First-principles data

Bi2O2(SO4) [C2/c], Bi vacancy, in the growth that favours it most / r2SCAN with HSE06 band edges / E_form (E_F at midgap) 1.08 eV
Mg8Ga intermetallic [I4/mmm] / r²SCAN / volume per atom 21.6 Å³/atom